InB4P3As2 in R3m, at 1.5 GPa; TASK; computed VBM–CBM gap: 0.00 eV
monoclinic Nb3SeO8 in C2/m; LDA; computed VBM–CBM gap: 0.00 eV
trigonal AgLi2LaP2 in P-3m1, +3% axial strain in the [0001] direction; r2SCAN+SOC; computed VBM–CBM gap: 0.66 eV
tetragonal In2SbN in P-4m2; HISS; computed VBM–CBM gap: 0.00 eV
scheelite-type HfSiO4 in I41/a, +2.4% biaxial strain in the (110) plane, other dimensions held; HSE06; computed VBM–CBM gap: 6.50 eV; vs lab value: unstrained HfSiO4 (amorphous): band gap = 6.0 eV
tetragonal TiHfAu in P4/nmm; LDA; computed VBM–CBM gap: 0.00 eV
rhombohedral BeCd2ZnS4 in R3m, ε = +2.4% along [11-20], all other strain components zero; optB86b-vdW; computed VBM–CBM gap: 1.45 eV
monoclinic CoInSi in P2_1/m, under biaxial strain of +3% in the (010) plane; WC+SOC; computed VBM–CBM gap: 0.00 eV